crystal & system & method & remark & result \\
\hline
Ti(N(CH$_{3}$)$_{2}$)2* on Al-terminated Al$_{3}$Ti(110) & - & r²SCAN+rVV10//rev-vdW-DF2 & the same calculation in rev-vdW-DF2 missed its lab check; may include the slab's own magnetism & E$_{f}$ (vs. Ti(s), CH$_{4}$(g), NH$_{3}$(g), H$_{2}$(g)) 1.43 eV \\
antipolar orthorhombic (Pbca) ZrO2 with Y on 12.5% of the cation sites and compensating vacancies on 3.12% of the O sites, with the dopants filling adjacent cation planes in turn, normal to the polar phase's a axis & stress-free, Zr28Y4O62 cell & r²SCAN+rVV10 & - & Y effective coordination number 6.4; mean Y bond length 2.272 angstrom; Zr effective coordination number 6.6; mean Zr bond length 2.143 angstrom; O effective coordination number 3.4; mean O bond length 2.152 angstrom \\
Ruddlesden-Popper Sr4Zr3O10 & stress-free, space group P21/c, the ideal Ruddlesden-Popper cell's axes a ≤ b & PBEsol & the same calculation in PBEsol on the r2SCAN+rVV10 structure missed its lab check; the Ruddlesden-Popper cell can't hold tilts that may lower it & high-frequency dielectric constant along a 4.46; ε$_{∞}$ along b 4.46; ε$_{∞}$ (E ∥ c) 4.41 \\
t-phase (P42/nmc) ZrO$_{2}$ with La and Si dopants on 12.5% and 6.25% of the cation sites and compensating vacancies on 3.12% of the O sublattice & cell and ions relaxed to zero stress, single Zr$_{26}$La$_{4}$Si$_{2}$O$_{62}$ SQS cell & r²SCAN+rVV10 & the tetragonal cell is distorted, and is tetragonal only on average & average Bader charge of La 2.15 e; average Bader charge of Zr 2.69 e; average Bader charge of Si 3.31 e; average Bader charge of O -1.37 e \\